Calculated properties

Formula & Symmetry & System & Method & Electron affinity (EA) [eV] \\
\hline
(11-20) ordered Cd$_{0.5}$Hg$_{0.5}$S$_{0.5}$Se$_{0.5}$ surface & P3m1, trigonal & 6.5 Å film & DFT (PBE) & 4.36 \\
(100) ordered In$_{0.5}$Ga$_{0.5}$Sb surface & Pmn2$_{1}$, orthorhombic & 8.9 Å film & HSE06+D3(BJ) & 3.60 \\
CuPt-ordered InGaAs2 & R3m & (11-20) surface, 8.4 Å film & DFT (LDA) & 4.00 \\
(11-20) ordered Hg$_{0.2}$Zn$_{0.8}$Se$_{0.6}$Te$_{0.4}$ surface & R3m, rhombohedral & 4.2 Å film & DFT (PBEsol) & 3.42 \\
(001) Al$_{2}$Ga$_{2}$GeO$_{8}$ surface & C2/m, monoclinic & 22.9 Å film & DFT (PBEsol) & 5.29 \\
(111) cuprite-type Ag$_{2}$O surface & - & 10.7 Å film & vdW-DF-C09 & 4.51 \\
(100) beta-AlCuO$_{2}$ surface & - & 13.0 Å film & DFT (PBEsol) & 4.15 \\
(11-20) AsBrZn$_{2}$ surface & R3m, rhombohedral & 8.1 Å film & PBEsol+D3(BJ) & 3.84 \\